DFT results

crystal; symmetry; case; method; remark; result
perovskite-type CaTiO₃ co-doped on the Ti sublattice with 1 Ga and 1 Nb per 8 formula units; -; lowest arrangement found, stress-free, space group P1, pseudocubic axes a ≤ b ≤ c; DFT (PBEsol); not checked against measurements; "lattice parameter along the a axis 3.807 Å; unit cell parameter b 3.821 Å; c-axis length 3.824 Å; V/Z 55.61 Å3; average cation–anion–cation bond angle between linked octahedra 153.1 deg; max. cell-angle deviation from 90° 1.2 deg"
layered hexagonal (held flat) AlN with B on 16.7% of the cation sites; -; stress-free, one quasi-random Al40B8N48 cell; DFT (r2SCAN); not checked against measurements; "cell parameter a 3.120 Å; unit-cell parameter c 4.542 Å"
RP Sr₃Ti₂O₇; -; (001) film at -3% biaxial strain, space group Ccce, the ideal Ruddlesden-Popper cell's axes a ≤ b; r²SCAN+rVV10; not checked against measurements; "lattice parameter along the a axis 3.774 Å; unit cell parameter b 3.774 Å; c-axis length 20.846 Å; V/Z 148.44 Å3; average cation–anion–cation bond angle between linked octahedra 168.9 deg"
Pca2₁ Hf₀.₅Zr₀.₅O₂ with 6.25% Sc on cation sites, compensated by vacancies on 1.56% of O sites; -; stress-free, one quasi-random Hf15Zr15Sc2O63 cell; DFT (PBEsol); not checked against measurements; "cell parameter a 5.233 Å; b-axis lattice parameter 5.034 Å; unit-cell parameter c 5.067 Å"
Pca2₁ ZrO₂ with 18.8% Lu on cation sites, compensated by vacancies on 4.69% of O sites; -; stress-free, one quasi-random Zr26Lu6O61 cell; DFT (r2SCAN); "not checked against measurements; the polar phase is strongly distorted"; "cell parameter a 5.244 Å; b-axis lattice parameter 5.128 Å; unit-cell parameter c 5.146 Å"
(112̄0) 180° domain wall in wurtzite Al₀.₆₆₇Sc₀.₁₆₇Ga₀.₁₆₇N; -; the armchair inversion boundary, one random arrangement of 240 sites; r²SCAN+rVV10; -; "single-domain lattice parameter a 3.188 Å; unit-cell parameter c in the single-domain state 5.051 Å"
Ga/Ta co-substituted Pca2₁ Hf₀.₅Zr₀.₅O₂ (Ga on 6.25% of cation sites, Ta on 6.25% of cation sites); -; stress-free, one quasi-random Hf14Zr14Ga2Ta2O64 cell; hybrid DFT (HSE06); not checked against measurements; "cell parameter a 5.267 Å; b-axis lattice parameter 5.016 Å; unit-cell parameter c 5.054 Å"
layered hexagonal (held flat) Al0.75Sc0.25N with Ga on 8.33% of the cation sites; -; stress-free, one quasi-random Al32Sc12Ga4N48 cell; r²SCAN+rVV10; -; "cell parameter a 3.397 Å; unit-cell parameter c 4.280 Å"
layered h-Al₀.₇₅Sc₀.₂₅N (constrained flat) with 12.5 cat.% Ca and charge-compensating nitrogen vacancies (4.17% of N sites); -; stress-free, one quasi-random Al30Sc12Ca6N46 cell; DFT-LDA; "not checked against measurements; an electronic state is unsure"; "cell parameter a 3.460 Å; unit-cell parameter c 4.273 Å"
Hf₃AlN; Cmcm, no. 63; axes a < c < b; DFT (r2SCAN); -; "unit-cell edge length a 3.307 Å; unit-cell parameter b 11.351 Å; c-axis length 8.853 Å"
rocksalt Al₀.₆₇Sc₀.₃₃N co-doped with 8.33% Be on the cation sublattice and 8.33% O on the anion sublattice; -; stress-free, one quasi-random Al28Sc16Be4N44O4 cell; r²SCAN+rVV10; not checked against measurements; cell parameter a 4.211 Å
wurtzite Al₀.₆₇Sc₀.₃₃N alloyed with Y at 16.7% of the cation sites; -; (0001) film at 0% biaxial strain, one quasi-random Al24Sc16Y8N48 cell; DFT (r2SCAN); not checked against measurements; "cell parameter a 3.404 Å; unit-cell parameter c 5.036 Å"
zinc blende GaN with Zn on 12.5% of the cation sites and compensating vacancies on 4.17% of the N sites; -; stress-free, one quasi-random Ga42Zn6N46 cell; DFT-LDA; not checked against measurements; cell parameter a 4.483 Å
Mg and Mo co-doped wurtzite AlN (6.25% and 2.08% of cation sites, respectively); -; stress-free, one quasi-random Al44Mg3MoN48 cell; hybrid DFT (HSE06); not checked against measurements; "cell parameter a 3.130 Å; unit-cell parameter c 4.982 Å"
wurtzite GaN alloyed with Sc at 16.7% of the cation sites; -; (0001) film at -2% biaxial strain, one quasi-random Ga40Sc8N48 cell; DFT-LDA; not checked against measurements; "cell parameter a 3.144 Å; unit-cell parameter c 5.234 Å"
RP Ca₄Ti₃O₁₀; -; stress-free, space group P21/c, the ideal Ruddlesden-Popper cell's axes a ≤ b; DFT-LDA; "this method missed its lab check; the Ruddlesden-Popper cell can't hold tilts that may lower it"; "lattice parameter along the a axis 3.782 Å; unit cell parameter b 3.782 Å; c-axis length 26.639 Å; V/Z 190.45 Å3"
layered hexagonal (held flat) GaN with Lu on 8.33% of the cation sites; -; clamped to the wurtzite phase's (0001) plane at +1% biaxial strain, one quasi-random Ga44Lu4N48 cell; DFT (r2SCAN); not checked against measurements; "cell parameter a 3.261 Å; unit-cell parameter c 5.011 Å"
layered hexagonal phase of AlN with a lanthanum cation fraction of 25%, constrained to stay flat; -; stress-free, one quasi-random Al36La12N48 cell; r²SCAN+rVV10; not checked against measurements; "cell parameter a 3.510 Å; unit-cell parameter c 4.686 Å"
layered hexagonal (held flat) AlN with Sc on 25% of the cation sites; -; clamped to the wurtzite phase's (0001) plane at +2% biaxial strain, one quasi-random Al36Sc12N48 cell; DFT (r2SCAN); not checked against measurements; "cell parameter a 3.288 Å; unit-cell parameter c 4.387 Å"
Pca2₁ ZrO₂ with 6.25% Be on cation sites, compensated by vacancies on 3.12% of O sites; -; stress-free, one quasi-random Zr30Be2O62 cell; hybrid DFT (HSE06); not checked against measurements; "cell parameter a 5.264 Å; b-axis lattice parameter 5.055 Å; unit-cell parameter c 5.096 Å"
layered hexagonal phase of GaN with a scandium cation fraction of 41.7%, constrained to stay flat; -; clamped to the wurtzite phase's (0001) plane at -3% biaxial strain, one quasi-random Ga28Sc20N48 cell; DFT-LDA; not checked against measurements; "cell parameter a 3.204 Å; unit-cell parameter c 4.933 Å"
16-formula-unit anatase TiO₂ cell containing 1 substitutional Mg_Ti and 2 interstitial H_i; -; lowest arrangement found, stress-free, space group P1, the ideal anatase cell's axes a ≤ b; r²SCAN+rVV10; not checked against measurements; "lattice parameter along the a axis 3.775 Å; unit cell parameter b 3.779 Å; c-axis length 9.568 Å; V/Z 34.12 Å3; max. cell-angle deviation from 90° 0.2 deg"
layered hexagonal (held flat) AlN with Zn on 25% of the cation sites and V on 12.5% of the cation sites; -; stress-free, one quasi-random Al30Zn12V6N48 cell; r²SCAN+rVV10; not checked against measurements; "cell parameter a 3.311 Å; unit-cell parameter c 4.308 Å"
layered hexagonal phase of AlN containing calcium at 4.17% and silicon at 4.17% of the cation sites, constrained to stay flat; -; stress-free, one quasi-random Al44Ca2Si2N48 cell; DFT-LDA; not checked against measurements; "cell parameter a 3.297 Å; unit-cell parameter c 4.130 Å"